DFT results

We ran HSE06 hybrid DFT on the complex formed by a Ca-on-Al substitution and a Zn-on-Al substitution in 2H-AlN (charge -1, spin 1/2, about Cs symmetry, nucleus: Al with 4 N at 1.88 to 1.90 Å, 3.21 Å from the atom with the most spin) (remark: the isotropic part lacks core polarization) and found that its ²⁷Al Fermi contact coupling A_iso is 0.98 MHz and its b(²⁷Al) = (A_∥ − A_iso)/2 is 0.63 MHz.